DFT results

r2SCAN+DMFT at 600 K with a fixed double counting, paramagnetic, with an assumed rate for phonons gives Fe4Te5 (space group P2/c) (double counting: fixed, bands: r2scan, kelvin: 600) a ρ_DMFT(600 K) of 447 μΩ·cm and a S(600 K) from paramagnetic DMFT of -21 uV/K. r2SCAN+DMFT at 600 K with a fixed double counting, paramagnetic, with an assumed rate for phonons gives PtCo4 (space group I4/m) (double counting: fixed, bands: r2scan, kelvin: 600) a ρ_DMFT(600 K) of 26 μΩ·cm.